hexagonal AuScO₂ in P6₃/mmc, #194
functional: HSE06
calculated lowest direct bandgap: 3.01 eV

orthorhombic Hg₂ZnS₃ in Cmc2₁, #36
functional: a photodiode's simulation (drift-diffusion, with HSE06's gap and carriers and r2SCAN's spectrum)
PD bandwidth: 7.11 GHz
bandwidth-efficiency product: 4.32 GHz
J_sat: 3188.2 A/cm²
QE (λ = 940 nm): 61 %

tetragonal Sc₂TiCo₅B₂ in P4/mbm, #127
functional: r2SCAN+rVV10
hyperbolic window width ΔE: 0.00 eV
C*: 1
lightness index L*: 76
a* (redness/greenness): 1
b* (yellowness/blueness): -1
smallest eigenvalue of the plasma frequency tensor: 1.07 eV

MgGa2SiN4 in Pmn21
functional: HSE06
HSE06 Fermi surface complexity factor for electrons: 1
HSE06 electron effective mass along the lightest direction: 0.27 mₑ
m_e* (HSE06, heaviest direction): 0.30 mₑ
HSE06 minimum direct CB1–CB2 splitting near the CBM: 2.03 eV
assured N_v*K* for electrons (HSE06): 1
assured HSE06 electron DOS effective mass: 0.28 mₑ

tetragonal NiNbO₄ in I4₁md, #109
functional: r2SCAN
bulk elastic modulus: 194 GPa

tetragonal FeCo₂ in I4/mmm, #139
functional: r2SCAN
ratio of the second-largest to the largest principal plasma energy: 1
fraction of incident solar radiation absorbed by a flat surface: 35 %
visible light transmission (VLT) at 10 nm film thickness: 30 %
LSPR quality factor −ε′/ε″ (λ = 633 nm): 0.28
reflectivity at 633 nm: 55 %
difference in %R between polarizations (λ = 633 nm): 1 points

Sn3Te4 in Pm-3m, (310) surface
functional: r2SCAN+rVV10
remark: perhaps lowered by a distortion
surface energy γ: 0.24 J/m2

Heusler Ni₂TaAl
functional: r2SCAN, for the best-conducting or the mean polarisation
remark: above a zero of ε1 at 1.52 eV that is too damped to count
energy ħω_pl of the lowest plasma resonance (highest-conductivity or mean polarisation): 16.78 eV

rhombohedral CuTaO₃ in R3̄c, #167
functional: HSE06
remark: without LO-TO splitting
highest-frequency Γ mode without LO–TO splitting: 893 cm^-1

orthorhombic CaLu₂O₄ in Pnma, #62
functional: r2SCAN0
calculated lowest direct bandgap: 6.48 eV
calculated density: 8.24 g/cm³
formation energy with respect to competing phases: 36 meV/atom
experiment: density = 8.09 g/cm³ (CaFe2O4 type, single crystal, X-ray diffraction)

orthorhombic Na₂PtO₂ in Immm, #71
functional: r2SCAN
formation energy from the elements: -1.25 eV per atom

monoclinic AgAuO₂ in P2₁/c, #14
functional: r2SCAN
formation energy from the elements: -0.22 eV per atom